Relaxed structures from a DFT study of Ti on B's site at the coherent twin boundary on (111) in BP (F-43m); a rotation twin

They can include metastable forms, forms that only their symmetry keeps from distorting, and reference structures, such as a clean host or a free molecule. Many lattices were held, and may come from another functional. Learned potentials proposed many of the starting structures, and made any amorphous part.

A periodic cell with the fault and a point defect at one site (167 B, 168 P and 1 Ti atoms, charge +1), relaxed in r2SCAN:
336
Lattice="9.6139 -5.5506 0 0 11.1011 0 0 0 36.678" pbc="T T T"
P 4.801 -2.772 1.932
P 8.01 -2.776 1.942
P 0 0 1.946
P 3.205 0.001 1.942
P 6.409 0 1.938
P 1.604 2.775 1.942
P 4.813 2.779 1.933
P 8.013 2.774 1.942
P 0 5.544 1.932
P 3.204 5.55 1.938
P 6.409 5.552 1.942
P 1.601 8.325 1.942
B 6.401 -3.696 2.585
B 1.597 -0.922 2.603
B 4.806 -0.924 2.594
B 8.011 -0.927 2.593
B 0 1.844 2.603
B 3.213 1.855 2.586
B 6.411 1.851 2.594
B 1.602 4.624 2.594
B 4.808 4.626 2.593
B 8.017 4.628 2.603
B 0 7.391 2.586
B 3.203 7.401 2.593
P 6.384 -3.686 4.538
P 3.229 1.864 4.538
P 0 7.373 4.538
P 1.619 -0.935 4.579
P 4.808 -0.922 4.553
P 8.008 -0.925 4.553
P 6.411 1.848 4.553
P 0 1.87 4.579
P 1.605 4.625 4.553
P 4.805 4.628 4.553
P 7.995 4.616 4.579
P 3.202 7.398 4.553
B 7.966 -4.6 5.215
B 3.217 -1.858 5.223
B 6.405 -1.842 5.215
B 4.816 0.925 5.216
B 8.007 0.918 5.215
B 1.647 0.951 5.215
B 0 3.715 5.223
B 3.209 3.708 5.215
B 6.396 3.693 5.224
B 1.607 6.468 5.215
B 4.798 6.475 5.215
B 0 9.199 5.215
Ti 0 0 6.942
P 7.695 -4.442 7.173
P 3.214 -1.856 7.178
P 6.376 -1.807 7.178
P 4.862 0.933 7.179
P 7.992 0.874 7.178
P 1.92 1.108 7.173
P 0 3.711 7.178
P 3.239 3.744 7.178
P 6.401 3.695 7.179
P 1.624 6.424 7.178
P 4.753 6.484 7.178
P 0 8.885 7.173
B 4.806 -2.774 7.841
B 6.41 0 7.844
B 4.809 2.776 7.841
B 0.001 5.549 7.841
B 3.205 5.551 7.844
B 7.971 -2.675 7.858
B 3.312 -0.014 7.858
B 7.946 2.69 7.858
B 1.644 2.875 7.858
B 6.303 5.536 7.858
B 1.669 8.24 7.858
P 0.001 0 9.666
P 4.809 -2.775 9.826
P 8.004 -2.765 9.829
P 3.218 0.003 9.829
P 6.41 0 9.826
P 1.612 2.785 9.829
P 4.807 2.775 9.826
P 8.008 2.763 9.829
P 0.001 5.551 9.826
P 3.206 5.551 9.826
P 6.397 5.553 9.829
P 1.608 8.314 9.829
B 8.027 -4.634 10.435
B 1.589 0.917 10.436
B 0.001 9.268 10.435
B 3.208 -1.852 10.479
B 6.406 -1.847 10.486
B 4.813 0.927 10.486
B 8.012 0.92 10.486
B 0.001 3.703 10.479
B 3.21 3.704 10.486
B 6.408 3.699 10.479
B 1.604 6.471 10.486
B 4.803 6.478 10.486
P 8.02 -4.629 12.411
P 3.206 -1.85 12.438
P 6.409 -1.85 12.442
P 1.597 0.921 12.411
P 4.81 0.926 12.442
P 8.013 0.923 12.442
P 0.002 3.7 12.439
P 3.208 3.701 12.442
P 6.411 3.701 12.439
P 1.604 6.474 12.442
P 4.807 6.477 12.442
P 0.002 9.259 12.411
B 6.416 -3.703 13.08
B 1.601 -0.923 13.077
B 4.808 -0.925 13.091
B 8.013 -0.926 13.091
B 0.002 1.847 13.077
B 3.201 1.847 13.08
B 6.411 1.851 13.092
B 1.604 4.625 13.092
B 4.809 4.626 13.092
B 8.016 4.627 13.077
B 0.002 7.406 13.08
B 3.205 7.401 13.091
P 6.414 -3.703 15.046
P 1.602 -0.924 15.043
P 0.002 1.848 15.044
P 3.203 1.848 15.046
P 8.015 4.626 15.043
P 0.002 7.404 15.046
P 4.808 -0.925 15.052
P 8.014 -0.926 15.052
P 6.411 1.851 15.052
P 1.604 4.625 15.052
P 4.809 4.625 15.052
P 3.206 7.401 15.052
B 4.811 -2.777 15.7
B 8.015 -2.777 15.7
B 0.002 0 15.699
B 3.204 -0.001 15.7
B 6.411 0 15.703
B 1.603 2.774 15.7
B 4.807 2.774 15.701
B 8.014 2.777 15.7
B 6.413 5.55 15.7
B 0.002 5.553 15.701
B 3.206 5.55 15.703
B 1.603 8.328 15.7
P 4.81 -2.776 17.664
P 8.014 -2.776 17.663
P 0.002 0 17.663
P 3.205 0 17.663
P 6.411 0 17.665
P 1.603 2.774 17.663
P 4.808 2.774 17.664
P 8.014 2.776 17.663
P 0.002 5.552 17.664
P 3.206 5.55 17.665
P 6.412 5.55 17.663
P 1.604 8.327 17.663
B 8.014 -4.626 18.316
B 3.207 -1.851 18.316
B 6.412 -1.851 18.316
B 1.604 0.925 18.316
B 4.808 0.925 18.316
B 8.013 0.926 18.316
B 0.002 3.7 18.316
B 3.206 3.7 18.317
B 6.411 3.7 18.316
B 1.604 6.476 18.316
B 4.809 6.475 18.316
B 0.002 9.251 18.316
P 8.014 -4.626 20.279
P 3.207 -1.85 20.279
P 6.412 -1.851 20.279
P 1.604 0.925 20.279
P 4.809 0.925 20.279
P 8.014 0.925 20.279
P 0.002 3.7 20.279
P 3.206 3.7 20.279
P 6.411 3.7 20.279
P 1.604 6.476 20.279
P 4.81 6.475 20.279
P 0.002 9.251 20.279
B 6.412 -3.701 20.932
B 1.604 -0.925 20.932
B 4.809 -0.925 20.932
B 8.014 -0.925 20.932
B 3.206 1.85 20.932
B 0.002 1.85 20.932
B 6.411 1.85 20.932
B 1.604 4.626 20.932
B 4.809 4.625 20.932
B 8.014 4.625 20.932
B 0.002 7.401 20.932
B 3.207 7.401 20.932
P 6.411 -3.701 22.895
P 1.604 -0.925 22.895
P 4.809 -0.925 22.894
P 8.014 -0.925 22.895
P 0.002 1.85 22.895
P 3.206 1.85 22.895
P 6.411 1.85 22.895
P 1.604 4.626 22.895
P 4.809 4.625 22.895
P 8.013 4.625 22.895
P 0.002 7.401 22.895
P 3.207 7.401 22.894
B 4.809 -2.775 23.548
B 8.013 -2.775 23.548
B 0.002 0 23.548
B 3.206 0 23.548
B 6.411 0 23.548
B 1.604 2.775 23.548
B 4.809 2.775 23.548
B 8.013 2.775 23.548
B 0.002 5.551 23.548
B 3.206 5.551 23.548
B 6.411 5.55 23.548
B 1.604 8.326 23.548
P 4.808 -2.775 25.509
P 8.013 -2.775 25.509
P 0.001 0 25.509
P 3.206 0 25.509
P 6.411 0 25.509
P 1.604 2.775 25.509
P 4.808 2.775 25.509
P 8.013 2.775 25.509
P 0.001 5.551 25.509
P 3.206 5.551 25.509
P 6.411 5.551 25.509
P 1.604 8.326 25.509
B 8.013 -4.625 26.164
B 3.206 -1.85 26.164
B 6.411 -1.85 26.164
B 1.604 0.925 26.164
B 4.808 0.925 26.164
B 8.013 0.925 26.164
B 0.001 3.701 26.164
B 3.206 3.7 26.164
B 6.41 3.7 26.164
B 1.604 6.476 26.164
B 4.808 6.476 26.164
B 0.001 9.251 26.164
P 8.012 -4.625 28.15
P 3.205 -1.85 28.15
P 6.41 -1.85 28.149
P 1.603 0.925 28.149
P 4.808 0.925 28.15
P 8.012 0.925 28.149
P 0.001 3.7 28.15
P 3.205 3.7 28.149
P 6.41 3.7 28.15
P 1.603 6.476 28.15
P 4.808 6.476 28.149
P 0.001 9.251 28.149
B 4.808 -2.775 28.809
B 8.012 -2.775 28.809
B 0.001 0 28.808
B 3.205 0 28.809
B 6.41 0 28.808
B 1.603 2.775 28.809
B 4.807 2.775 28.809
B 8.012 2.775 28.809
B 0.001 5.551 28.809
B 3.205 5.551 28.808
B 6.41 5.551 28.809
B 1.603 8.326 28.809
P 4.807 -2.775 30.768
P 8.012 -2.775 30.768
P 0 0 30.767
P 3.205 0 30.768
P 6.409 0 30.768
P 1.602 2.775 30.768
P 4.807 2.775 30.768
P 8.012 2.775 30.768
P 0 5.551 30.768
P 3.205 5.551 30.768
P 6.409 5.55 30.768
P 1.602 8.326 30.768
B 6.41 -3.7 31.422
B 1.602 -0.925 31.422
B 4.807 -0.925 31.422
B 8.012 -0.925 31.422
B 0 1.85 31.422
B 6.409 1.85 31.422
B 3.205 1.85 31.422
B 1.602 4.626 31.422
B 4.807 4.625 31.422
B 8.012 4.626 31.422
B 0 7.401 31.422
B 3.205 7.401 31.422
P 6.41 -3.701 33.384
P 1.602 -0.925 33.383
P 4.807 -0.926 33.384
P 8.012 -0.925 33.384
P 0 1.85 33.383
P 3.204 1.85 33.384
P 6.409 1.85 33.384
P 1.602 4.626 33.384
P 4.807 4.625 33.384
P 8.012 4.626 33.383
P 0 7.401 33.384
P 3.205 7.4 33.384
B 8.012 -4.626 34.039
B 6.41 -1.851 34.039
B 3.204 -1.85 34.037
B 1.602 0.925 34.039
B 4.806 0.924 34.039
B 8.012 0.926 34.039
B 0 3.699 34.037
B 3.204 3.7 34.039
B 6.41 3.701 34.037
B 1.603 6.476 34.039
B 4.808 6.475 34.039
B 0 9.252 34.039
P 8.012 -4.626 36.001
P 6.41 -1.851 36.001
P 3.204 -1.85 35.998
P 1.602 0.924 36.001
P 4.807 0.925 36.001
P 8.012 0.925 36.001
P 0 3.699 35.998
P 3.204 3.7 36.001
P 6.411 3.701 35.998
P 1.603 6.476 36.001
P 4.808 6.475 36.001
P 0 9.252 36.001
B 4.805 -2.774 36.652
B 8.014 -2.777 36.656
B 0 0 36.658
B 3.202 -0.001 36.656
B 6.409 0 36.655
B 1.6 2.773 36.656
B 4.809 2.776 36.652
B 8.012 2.778 36.657
B 0 5.548 36.652
B 6.412 5.549 36.656
B 3.205 5.55 36.655
B 1.602 8.328 36.656

A periodic cell with the fault and a point defect at one site (167 B, 168 P and 1 Ti atoms, charge +1), relaxed in r2SCAN:
336
Lattice="9.6139 -5.5506 0 0 11.1011 0 0 0 36.678" pbc="T T T"
P 4.806 -2.773 1.936
P 8.012 -2.774 1.94
P -0.001 0.002 1.94
P 3.204 0.002 1.94
P 6.408 0.002 1.936
P 9.613 0.002 1.936
P 1.602 2.777 1.94
P 4.805 2.776 1.94
P 8.011 2.777 1.936
P 3.204 5.552 1.936
P 6.409 5.552 1.936
P 1.602 8.329 1.939
B 6.409 -3.698 2.591
B 1.602 -0.92 2.597
B 4.807 -0.924 2.593
B 8.011 -0.923 2.591
B 0.002 1.85 2.597
B 3.201 1.85 2.598
B 6.408 1.852 2.591
B 1.602 4.628 2.593
B 4.806 4.627 2.591
B 8.011 4.627 2.593
B 0 7.403 2.591
B 3.204 7.403 2.591
P 6.407 -3.697 4.551
P 9.608 -3.695 4.564
P 4.808 -0.924 4.554
P 8.009 -0.922 4.551
P 3.21 1.855 4.564
P 6.411 1.853 4.551
P 1.602 4.629 4.554
P 4.809 4.628 4.551
P 8.01 4.627 4.554
P 0 7.4 4.55
P 3.204 7.4 4.551
P 1.602 10.171 4.564
B 3.208 -1.853 5.21
B 6.41 -1.849 5.21
B 9.612 -1.843 5.21
B 1.602 0.927 5.217
B 4.812 0.926 5.21
B 8.011 0.927 5.204
B 3.206 3.708 5.21
B 6.409 3.702 5.21
B 9.61 3.698 5.21
B 1.602 6.478 5.21
B 4.807 6.478 5.204
B 8.006 6.477 5.21
P 6.41 -1.848 7.171
P 9.6 -1.834 7.167
P 1.603 0.927 7.2
P 4.827 0.932 7.168
P 8.012 0.927 7.161
P 3.22 3.716 7.167
P 6.41 3.702 7.17
P 9.609 3.683 7.167
P 1.603 6.478 7.17
P 4.807 6.477 7.161
P 7.993 6.483 7.167
P 3.211 9.233 7.167
B 8.011 -2.773 7.831
B 3.266 -0.033 7.849
B 6.425 0 7.832
B 9.609 0.016 7.832
B 1.603 2.848 7.849
B 4.809 2.778 7.831
B 8.003 2.766 7.832
B 9.554 5.517 7.85
B 3.211 5.566 7.832
B 6.395 5.551 7.831
B 1.603 8.326 7.831
B 4.816 8.316 7.832
Ti 1.603 0.927 9.668
P 8.009 -2.771 9.814
P 3.538 -0.19 9.8
P 6.47 -0.008 9.817
P 9.592 0.058 9.816
P 7.975 2.73 9.817
P 4.811 2.779 9.813
P 1.604 3.16 9.8
P 9.283 5.36 9.801
P 6.35 5.543 9.816
P 3.227 5.609 9.816
P 1.603 8.323 9.813
P 4.845 8.28 9.817
B 6.415 -1.852 10.482
B 9.55 -1.759 10.499
B 4.918 0.938 10.499
B 8.012 0.927 10.491
B 9.569 3.601 10.499
B 6.405 3.699 10.482
B 3.27 3.792 10.499
B 1.603 6.484 10.482
B 4.807 6.477 10.491
B 7.902 6.488 10.499
B 3.25 9.151 10.499
P 1.602 0.926 12.304
P 6.414 -1.852 12.443
P 9.608 -1.837 12.447
P 4.821 0.926 12.448
P 8.012 0.926 12.448
P 3.211 3.714 12.447
P 6.406 3.699 12.443
P 9.607 3.69 12.447
P 1.603 6.481 12.443
P 4.808 6.476 12.447
P 7.998 6.476 12.447
P 3.213 9.24 12.447
B 1.602 -0.914 13.049
B 0.009 1.846 13.049
B 3.196 1.846 13.049
B 6.405 -3.698 13.101
B 4.812 -0.927 13.092
B 8.008 -0.921 13.101
B 6.415 1.852 13.101
B 1.603 4.632 13.092
B 4.811 4.63 13.101
B 8.007 4.623 13.092
B -0.001 7.396 13.101
B 3.206 7.396 13.101
P 1.602 -0.919 15.028
P 0.005 1.848 15.028
P 3.199 1.848 15.027
P 6.408 -3.699 15.059
P 4.807 -0.925 15.054
P 8.01 -0.924 15.059
P 6.41 1.851 15.059
P 1.602 4.627 15.054
P 4.808 4.626 15.059
P 8.01 4.625 15.054
P 0 7.4 15.059
P 3.204 7.4 15.059
B 4.806 -2.774 15.708
B 8.016 -2.778 15.698
B 0.002 0.002 15.692
B 3.201 0.002 15.691
B 6.408 0 15.708
B 1.602 2.773 15.691
B 4.802 2.773 15.698
B 8.012 2.776 15.708
B 0 5.55 15.708
B 3.204 5.55 15.708
B 6.409 5.551 15.708
B 1.602 8.331 15.698
P 4.806 -2.774 17.669
P 8.014 -2.777 17.664
P 0.001 0.001 17.659
P 3.201 0.002 17.659
P 6.407 0 17.669
P 1.601 2.773 17.659
P 4.802 2.774 17.663
P 8.01 2.776 17.669
P -0.001 5.55 17.669
P 3.203 5.551 17.669
P 6.409 5.551 17.668
P 1.601 8.33 17.663
B 8.012 -4.626 18.316
B 6.41 -1.851 18.318
B 3.203 -1.848 18.316
B 1.601 0.925 18.314
B 4.803 0.924 18.316
B 8.01 0.925 18.319
B 0 3.699 18.316
B 3.202 3.699 18.316
B 6.406 3.7 18.317
B 9.613 3.702 18.316
B 1.601 6.478 18.317
B 4.806 6.476 18.319
P 8.011 -4.626 20.28
P 6.408 -1.851 20.281
P 3.202 -1.849 20.28
P 1.6 0.925 20.279
P 4.804 0.925 20.28
P 8.01 0.925 20.281
P -0.001 3.7 20.28
P 3.202 3.7 20.28
P 6.406 3.7 20.28
P 9.612 3.702 20.28
P 1.6 6.477 20.28
P 4.805 6.476 20.281
B 9.612 -3.701 20.933
B 1.6 -0.924 20.933
B 4.805 -0.925 20.932
B 8.01 -0.926 20.933
B 3.202 1.85 20.933
B 6.406 1.849 20.933
B 9.612 1.851 20.933
B 1.6 4.626 20.932
B 4.804 4.625 20.932
B 8.009 4.625 20.932
B 3.203 7.402 20.932
B 6.408 7.4 20.933
P 9.611 -3.7 22.895
P 1.599 -0.924 22.895
P 4.804 -0.925 22.895
P 8.009 -0.925 22.895
P 3.201 1.85 22.895
P 6.406 1.85 22.895
P 9.611 1.851 22.895
P 1.6 4.626 22.895
P 4.804 4.625 22.895
P 8.009 4.625 22.895
P 3.202 7.402 22.895
P 6.407 7.401 22.896
B 8.009 -2.775 23.548
B 3.202 0 23.548
B 6.407 0 23.548
B 9.611 0 23.548
B 1.599 2.776 23.548
B 4.804 2.775 23.548
B 8.008 2.775 23.548
B 3.202 5.551 23.548
B 6.406 5.55 23.548
B 9.611 5.551 23.548
B 1.6 8.327 23.548
B 4.804 8.326 23.548
P 8.009 -2.775 25.51
P 3.202 0 25.51
P 6.407 0 25.51
P 9.611 0.001 25.509
P 1.599 2.776 25.509
P 4.804 2.776 25.51
P 8.009 2.775 25.509
P 3.202 5.551 25.509
P 6.406 5.551 25.509
P 9.611 5.551 25.509
P 1.6 8.326 25.51
P 4.804 8.326 25.509
B 6.406 -1.85 26.164
B 9.611 -1.85 26.164
B 1.599 0.925 26.164
B 4.804 0.925 26.164
B 8.009 0.925 26.164
B 3.201 3.701 26.164
B 6.406 3.701 26.164
B 9.611 3.701 26.164
B 1.599 6.476 26.164
B 4.804 6.476 26.164
B 8.008 6.476 26.164
B 3.202 9.251 26.164
P 6.406 -1.85 28.15
P 9.611 -1.85 28.15
P 1.6 0.925 28.15
P 4.804 0.926 28.15
P 8.009 0.926 28.15
P 3.202 3.701 28.149
P 6.406 3.701 28.15
P 9.611 3.701 28.149
P 1.599 6.476 28.15
P 4.804 6.476 28.15
P 8.009 6.476 28.149
P 3.202 9.251 28.15
B 9.611 -5.55 28.808
B 4.804 -2.775 28.808
B 8.009 -2.775 28.808
B 3.202 0 28.808
B 6.407 0.001 28.808
B 9.611 0.001 28.808
B 1.6 2.776 28.808
B 4.804 2.776 28.808
B 8.009 2.776 28.808
B 3.202 5.551 28.808
B 6.407 5.551 28.808
B 1.6 8.326 28.808
P 9.612 -5.55 30.768
P 4.805 -2.775 30.768
P 8.009 -2.774 30.767
P 3.203 0.001 30.768
P 6.407 0.001 30.768
P 9.611 0.001 30.768
P 1.6 2.776 30.768
P 4.804 2.776 30.768
P 8.009 2.776 30.768
P 3.202 5.551 30.768
P 6.407 5.551 30.768
P 1.6 8.327 30.767
B 6.407 -3.7 31.421
B 9.612 -3.699 31.421
B 1.6 -0.924 31.421
B 4.805 -0.924 31.422
B 8.009 -0.924 31.421
B 3.202 1.851 31.421
B 6.407 1.851 31.422
B 9.611 1.851 31.421
B 1.6 4.626 31.422
B 4.805 4.626 31.421
B 8.009 4.627 31.422
B 3.202 7.402 31.421
P 6.408 -3.7 33.383
P 9.612 -3.699 33.383
P 1.601 -0.924 33.383
P 4.806 -0.925 33.384
P 8.01 -0.924 33.383
P 3.203 1.851 33.383
P 6.407 1.851 33.383
P 9.612 1.852 33.383
P 1.601 4.627 33.384
P 4.805 4.626 33.383
P 8.01 4.626 33.384
P 3.203 7.402 33.383
B 8.01 -4.624 34.038
B 3.203 -1.849 34.038
B 6.409 -1.85 34.038
B 9.613 -1.849 34.038
B 1.601 0.926 34.038
B 4.805 0.926 34.038
B 8.01 0.926 34.037
B 3.203 3.701 34.038
B 6.407 3.701 34.038
B 9.612 3.702 34.038
B 1.601 6.477 34.038
B 4.805 6.476 34.037
P 8.011 -4.625 35.999
P 3.204 -1.848 35.999
P 6.409 -1.85 36
P 1.601 0.926 36
P 4.805 0.926 36
P 8.01 0.926 35.999
P -0.001 3.701 36
P 3.203 3.701 36
P 6.407 3.701 36
P 1.601 6.478 36
P 4.806 6.477 35.999
P -0.001 9.253 36
B 4.806 -2.774 36.653
B 8.012 -2.775 36.655
B 0 0.002 36.655
B 3.203 0.001 36.656
B 6.408 0.001 36.653
B 1.601 2.776 36.655
B 4.804 2.776 36.655
B 8.011 2.777 36.653
B -0.001 5.552 36.653
B 3.203 5.552 36.653
B 6.408 5.552 36.653
B 1.602 8.329 36.655

A periodic cell with the fault and a point defect at one site (167 B, 168 P and 1 Ti atoms, charge +1), relaxed in r2SCAN:
336
Lattice="9.6139 -5.5506 0 0 11.1011 0 0 0 36.678" pbc="T T T"
P 9.607 -5.538 1.91
P 4.798 -2.758 1.922
P 7.974 -2.737 1.863
P 3.211 0.012 1.91
P 6.408 0.02 1.921
P 1.602 2.798 1.906
P 4.844 2.814 1.863
P 8.02 2.793 1.922
P 0 5.575 1.925
P 3.204 5.575 1.925
P 6.41 5.57 1.921
P 1.602 8.367 1.941
B 9.566 -3.669 2.471
B 3.253 1.882 2.471
B 6.398 -3.683 2.575
B 1.602 -0.871 2.612
B 4.81 -0.91 2.583
B 8.01 -0.904 2.573
B 6.421 1.868 2.576
B 1.602 4.639 2.57
B 4.808 4.646 2.573
B 8.009 4.64 2.583
B 0.009 7.427 2.59
B 3.196 7.427 2.59
P 9.289 -3.629 4.369
P 3.529 1.922 4.368
P 8 -0.898 4.543
P 6.472 1.856 4.549
P 1.602 4.624 4.528
P 4.818 4.653 4.543
P 6.347 7.407 4.549
P 4.814 -0.928 4.55
P 1.602 -0.777 4.602
P 8.005 4.622 4.55
P 0.023 7.43 4.556
P 3.182 7.43 4.556
B 6.408 -1.85 5.214
B 3.187 -1.805 5.224
B 9.58 -1.842 5.19
B 4.917 0.902 5.219
B 8.051 0.944 5.211
B 3.238 3.708 5.19
B 6.41 3.7 5.214
B 1.602 6.482 5.217
B 4.768 6.494 5.211
B 7.901 6.452 5.219
B 0.018 9.296 5.225
Ti 1.603 1.712 5.472
P 6.403 -1.869 7.179
P 9.6 -1.889 7.181
P 4.82 0.906 7.189
P 8.018 0.903 7.175
P 3.218 3.661 7.181
P 6.415 3.681 7.179
P 9.609 3.675 7.19
P 1.602 6.458 7.178
P 4.8 6.454 7.175
P 7.998 6.457 7.189
P 3.21 9.226 7.19
P 1.602 0.781 7.494
B 7.999 -2.802 7.844
B 6.418 -0.022 7.841
B 4.82 2.748 7.844
B 8.013 2.746 7.843
B 0.008 5.526 7.833
B 3.197 5.526 7.833
B 6.4 5.528 7.841
B 1.602 8.306 7.847
B 4.805 8.297 7.843
B 3.267 -0.065 7.923
B 1.602 2.732 7.875
B 9.552 5.485 7.923
P 8.009 -2.802 9.833
P 6.415 -0.026 9.832
P 4.809 2.748 9.833
P 8.01 2.746 9.832
P 0.002 5.524 9.825
P 3.203 5.524 9.825
P 6.404 5.525 9.832
P 1.603 8.302 9.836
P 4.809 8.297 9.832
P 3.234 -0.042 9.892
P 1.602 2.75 9.86
P 9.585 5.508 9.891
B 6.409 -1.876 10.489
B 9.61 -1.874 10.491
B 1.602 0.889 10.512
B 4.824 0.903 10.511
B 8.014 0.897 10.487
B 3.209 3.677 10.491
B 6.41 3.675 10.489
B 9.608 3.659 10.511
B 1.602 6.45 10.486
B 4.804 6.448 10.487
B 7.995 6.453 10.51
B 3.21 9.21 10.512
P 1.602 6.451 12.449
P 6.409 -1.873 12.451
P 9.613 -1.873 12.453
P 1.602 0.9 12.466
P 4.815 0.905 12.464
P 8.014 0.901 12.45
P 3.206 3.678 12.453
P 6.41 3.677 12.451
P 9.613 3.67 12.464
P 4.805 6.451 12.45
P 8.003 6.456 12.463
P 3.206 9.22 12.464
B 9.611 -3.722 13.106
B 4.809 -0.948 13.106
B 8.01 -0.948 13.102
B 3.207 1.828 13.106
B 6.415 1.83 13.107
B 1.602 4.602 13.101
B 4.808 4.603 13.102
B 8.01 4.602 13.106
B 0.001 7.373 13.108
B 3.204 7.373 13.108
B 6.404 7.38 13.107
B 1.602 10.148 13.109
P 9.613 -3.718 15.066
P 4.808 -0.944 15.066
P 8.011 -0.944 15.064
P 3.206 1.832 15.067
P 6.412 1.833 15.067
P 1.602 4.606 15.064
P 4.807 4.607 15.064
P 8.01 4.607 15.066
P 0 7.379 15.067
P 3.204 7.379 15.067
P 6.406 7.383 15.067
P 1.602 10.156 15.068
B 8.01 -2.793 15.715
B 3.205 -0.018 15.716
B 6.41 -0.018 15.716
B 1.602 2.758 15.715
B 4.808 2.758 15.716
B 8.013 2.757 15.718
B 0 5.531 15.716
B 3.204 5.531 15.716
B 6.408 5.533 15.716
B 1.602 8.306 15.717
B 4.805 8.308 15.718
B -0.001 11.083 15.716
P 8.011 -2.789 17.676
P 3.205 -0.014 17.676
P 6.41 -0.014 17.676
P 1.602 2.762 17.676
P 4.807 2.762 17.676
P 8.012 2.762 17.677
P 0 5.536 17.677
P 3.204 5.536 17.677
P 6.409 5.537 17.676
P 1.602 8.311 17.677
P 4.806 8.312 17.677
P 0 11.087 17.676
B 6.409 -1.863 18.327
B 1.602 0.912 18.326
B 4.807 0.912 18.326
B 8.012 0.912 18.327
B -0.001 3.687 18.327
B 3.204 3.687 18.327
B 6.409 3.687 18.327
B 1.602 6.462 18.327
B 4.806 6.462 18.327
B 8.011 6.463 18.326
B 0 9.238 18.327
B 3.204 9.238 18.327
P 6.409 -1.859 20.287
P 1.602 0.916 20.286
P 4.807 0.916 20.287
P 8.011 0.916 20.287
P 0 3.691 20.287
P 3.204 3.691 20.287
P 6.409 3.691 20.287
P 1.602 6.466 20.287
P 4.807 6.467 20.287
P 8.011 6.467 20.286
P 0 9.242 20.287
P 3.204 9.242 20.287
B 4.807 -0.933 20.937
B 8.011 -0.933 20.937
B 0 1.842 20.938
B 3.204 1.842 20.938
B 6.409 1.842 20.937
B 1.602 4.617 20.937
B 4.807 4.617 20.937
B 8.011 4.617 20.937
B 0 7.393 20.937
B 3.204 7.393 20.937
B 6.409 7.393 20.937
B 1.602 10.168 20.938
P 4.807 -0.929 22.897
P 8.011 -0.929 22.897
P 0 1.846 22.897
P 3.205 1.846 22.897
P 6.409 1.846 22.897
P 1.602 4.621 22.897
P 4.807 4.622 22.897
P 8.012 4.622 22.897
P 0 7.397 22.897
P 3.204 7.397 22.897
P 6.409 7.397 22.897
P 1.602 10.172 22.897
B 8.011 -2.778 23.548
B 3.204 -0.003 23.548
B 6.409 -0.003 23.548
B 1.602 2.772 23.548
B 4.807 2.772 23.548
B 8.011 2.772 23.548
B 0 5.547 23.548
B 3.204 5.547 23.548
B 6.409 5.547 23.548
B 1.602 8.323 23.548
B 4.807 8.323 23.548
B 0 11.098 23.548
P 4.807 -2.774 25.506
P 8.012 -2.774 25.506
P 0 0.001 25.506
P 3.205 0.001 25.506
P 6.409 0.001 25.506
P 1.602 2.777 25.506
P 4.807 2.776 25.506
P 8.012 2.776 25.506
P 0 5.552 25.506
P 3.205 5.552 25.506
P 6.41 5.552 25.506
P 1.602 8.327 25.506
B 8.012 -4.624 26.159
B 3.204 -1.848 26.159
B 6.409 -1.849 26.159
B 1.602 0.927 26.159
B 4.807 0.927 26.159
B 8.012 0.927 26.159
B 0 3.702 26.159
B 3.205 3.702 26.159
B 6.409 3.702 26.159
B 1.602 6.478 26.159
B 4.807 6.477 26.159
B 0 9.253 26.159
P 8.012 -4.619 28.142
P 3.205 -1.843 28.142
P 6.409 -1.844 28.142
P 1.602 0.932 28.141
P 4.807 0.932 28.142
P 8.012 0.931 28.141
P 0 3.707 28.142
P 3.205 3.707 28.142
P 6.409 3.707 28.142
P 1.602 6.482 28.142
P 4.807 6.482 28.141
P 0 9.258 28.142
B 4.807 -2.768 28.798
B 8.012 -2.768 28.799
B 0.001 0.008 28.798
B 3.204 0.008 28.798
B 6.409 0.007 28.798
B 1.602 2.783 28.8
B 4.807 2.783 28.799
B 8.012 2.782 28.798
B 0 5.558 28.799
B 3.205 5.558 28.799
B 6.409 5.558 28.798
B 1.602 8.333 28.799
P 4.806 -2.764 30.754
P 8.012 -2.764 30.756
P 0.001 0.012 30.753
P 3.204 0.012 30.754
P 6.409 0.011 30.754
P 1.603 2.788 30.756
P 4.807 2.786 30.756
P 8.013 2.786 30.754
P 0 5.562 30.755
P 3.205 5.562 30.755
P 6.41 5.562 30.754
P 1.603 8.337 30.756
B 6.409 -3.689 31.406
B 1.603 -0.913 31.407
B 4.805 -0.912 31.403
B 8.012 -0.913 31.407
B 0.001 1.863 31.408
B 3.205 1.863 31.408
B 6.41 1.862 31.406
B 1.603 4.639 31.408
B 4.807 4.638 31.407
B 8.014 4.638 31.403
B 0.001 7.413 31.408
B 3.205 7.412 31.408
P 6.407 -3.685 33.365
P 1.603 -0.91 33.367
P 4.803 -0.909 33.36
P 8.01 -0.909 33.365
P 0 1.866 33.368
P 3.205 1.866 33.367
P 6.411 1.866 33.365
P 1.603 4.644 33.367
P 4.809 4.642 33.365
P 8.016 4.642 33.36
P 0.001 7.416 33.368
P 3.204 7.416 33.368
B 8.011 -4.61 34.016
B 3.204 -1.835 34.019
B 6.402 -1.831 34.01
B 1.603 0.941 34.021
B 4.808 0.941 34.016
B 8.013 0.941 34.022
B 0 3.719 34.018
B 3.205 3.719 34.018
B 6.417 3.72 34.01
B 1.603 6.494 34.026
B 4.807 6.491 34.022
B 0.001 9.266 34.019
P 8.008 -4.605 35.974
P 3.203 -1.833 35.979
P 6.395 -1.825 35.963
P 9.611 -1.827 35.976
P 1.603 0.941 35.981
P 4.811 0.946 35.974
P 8.012 0.944 35.983
P 3.208 3.723 35.976
P 6.424 3.725 35.963
P 1.602 6.499 35.989
P 4.806 6.494 35.983
P 0.002 9.268 35.979
B 9.611 -5.534 36.629
B 4.803 -2.756 36.636
B 7.991 -2.745 36.599
B 3.208 0.016 36.629
B 6.409 0.019 36.634
B 1.603 2.795 36.626
B 4.828 2.806 36.6
B 8.016 2.794 36.636
B 0.001 5.572 36.64
B 3.204 5.572 36.64
B 6.41 5.57 36.634
B 1.603 8.353 36.648
